Computed values

## InAl5As6 [Cm, monoclinic], neutral interstitial oxygen, 36-atom cell
r²SCAN results
calculated widest gap near the Fermi level: 1.826 eV
calculated gap between filled and empty levels: 0.000 eV

## CoIr3C [P4/mmm]
LDA results
remark: doubtful: the cell and its end members may not have kept one structure
energy of mixing from Co4C and Ir4C in the Pm-3m structure: -52.49 meV/atom

## Mg3ZnO4 [R-3m], (11-20) surface, 4.5 Å film
vdW-DF-C09 results
electron affinity: 3.4 eV

## AuAg [R-3m, rhombohedral], (10-11)-oriented surface, 5.0 Å film
PBE results
work function: 5.0 eV

## In2GaAlN4 [I-4, tetragonal], neutral indium antisite on the aluminum site, under +1.5% of biaxial strain in the (001) plane, 32-atom cell, from the pure elements
MACE-MPA-0 (machine-learned potential) results
formation energy: 3.4 eV

## MnCoSeTe [P3m1, trigonal]
MACE-MPA-0 (machine-learned potential) results
shear modulus (Hill average): 27.61 GPa
Young's modulus (Hill average): 72.29 GPa
elastic constant C11: 102.2 GPa
elastic constant C12: 48.12 GPa
elastic constant C13: 47.94 GPa
elastic constant C33: 80.03 GPa

## TiMoN2 [Pmm2, orthorhombic], neutral vacancy on the nitrogen sublattice (next to 4 Mo and 2 Ti), 32-atom cell
LDA results
density of states within about 0.4 eV of the Fermi level: 0.307 states/eV per atom

## SrCaAsBr [P4/mmm]
PBE results
elastic constant C44: 15.66 GPa
Poisson's ratio (Hill average): 0.243
longitudinal speed of sound in a polycrystal: 4.166 km/s
transverse speed of sound in a polycrystal: 2.426 km/s
elastic Debye temperature: 257.6 K

## Au2InGa2 [P63/mmc], Cd substituting for Ga, 8.33% Cd
r²SCAN results
lattice constant a: 4.240 Å
lattice constant c: 13.08 Å
mean distance from the doped site to its 7 nearest neighbours: 2.861 Å
change in volume per atom: 0.763 %

## zinc-blende GaSb [F-43m], Sn substituting for Ga, 1 in 16
PET-OMat-S (machine-learned potential) results
substitution energy: 0.6 eV

## LaIn3 [Pm-3m, cubic], (111)-oriented surface, 5.5 Å film
PBE results
mean distance to the nearest neighbour: 3.096 Å
distance between the film's outermost nuclei: 2.826 Å
shortest distance between two atoms: 3.049 Å

## InAlO2 [P6_3/mmc, hexagonal], neutral vacancy on the aluminum sublattice, 32-atom cell
PBE+D3(BJ) results
remark: doubtful: the moment doesn't fit the electron count, so bands are partly filled on this k-mesh
net spin moment of the cell: 1.5 μB
largest spin moment on one atom: 0.228 μB

## La5YO9 [Cm, monoclinic]
PBEsol results
calculated widest gap near the Fermi level: 3.760 eV
calculated gap between filled and empty levels: 3.760 eV

## CsRb3Ga4S8 [C2, monoclinic]
PBE results
formation energy: -1.0 eV per atom

## tetragonal WSi2 [I4/mmm], (001) surface, 15.6 Å film
AM05 results
density of states within about 0.2 eV of the Fermi level: 0.362 states/eV per atom

## LiSb [P4/mmm, tetragonal], substitutional gold impurity at the lithium site, 1 in 16
PBEsol results
remark: doubtful
substitution energy: 1.4 eV

## EuAl2Si2 [P-3m1], (11-20) surface, 8.4 Å film
PBE results
surface energy: 0.9 J/m²

## W3Mo [R-3m, rhombohedral], (0001)-oriented surface, 3.7 Å film
EAM (force field) results
surface energy: 2.9 J/m²

## RbBSe3 [P2_1/c, monoclinic], (001)-oriented surface, 5.9 Å film
r²SCAN results
electron affinity: 3.0 eV

## KLi4NbO5 [P-1, triclinic]
LDA results
volume: 10 Å³ per atom

## Sc3In2N5 [C2/m, monoclinic], substitutional tin impurity at the scandium site (site 1 of 2), 1 in 9
PBE results
lattice constant a: 10.79 Å
lattice constant b: 3.268 Å
lattice constant c: 8.000 Å
mean distance from the doped site to its 6 nearest neighbours: 2.270 Å
change in volume per atom: 0.968 %

## rhombohedral Sb2Se3, freestanding sheet, 2 layers
r2SCAN+D3(BJ) results
cleavage energy: 0.3 J/m²

## MgZnSe2 [R3m]
HSE06@PBE results
calculated smallest direct gap: 2.473 eV

## InMnH3 [R3m, rhombohedral], substitutional iron impurity at the manganese site, 25% Fe
PBEsol results
density of states within about 0.4 eV of the Fermi level: 0.382 states/eV per atom
spin polarisation near the Fermi level: -24.73 %
net spin moment of the cell: 3.074 μB
largest spin moment on one atom: 0.977 μB

## AuGa [Pnma, orthorhombic], (001)-oriented surface, 6.3 Å film
PBE results
work function: 4.1 eV

## LaY5Nb2O14 [C2/m, monoclinic]
PBE results
remark: doubtful: it includes the strain energy of another functional's geometry
formation energy: -3.4 eV per atom

## WMoS4 [Pmmn], sheet, 1 layer
PBE+D3(BJ) results
cleavage energy: 0.5 J/m²

## TiRuO4 [Cmmm, orthorhombic], (010)-oriented surface, 10.0 Å film
PBE results
magnetic moment: 0.3 μB per atom

## chalcopyrite CdSnAs2 [I-42d, tetragonal]
PBEsol results
lattice constant a: 6.111 Å
lattice constant c: 12.01 Å
expt.: a = 6.094, c = 11.918 Å (chalcopyrite, x-ray diffraction)

## Na3Ba2SrP3 [Amm2, orthorhombic]
PBE results
remark: doubtful: it includes the strain energy of another functional's geometry
energy of mixing from NaSrP and NaBaP in the P-62m structure: 2.497 meV/atom

## 4H-Ge [P63/mmc], (0001) surface, 6.7 Å film, hydrogen-capped
HSEsol results
ionization energy: 5.0 eV

## GaAl2PAs2 [Imm2, orthorhombic], (010)-oriented surface, 18.0 Å film
AM05 results
electron affinity: 4.1 eV